{"formula": "4H-SiC", "case": "boron on the carbon site paired with silicon on the carbon site, 4H polytype, +1 charge state, C site with 4 Si neighbors at 1.89 Å", "xc": "r2SCAN", "remark": "such values missed their lab check", "initial-state C 1s binding-energy shift from the perfect crystal (one atom 4.5 Å from the defect's centre) [eV]": 0.61, "initial-state C 1s binding-energy shift from the perfect crystal (one atom 4.6 Å from the defect's centre) [eV]": 0.66}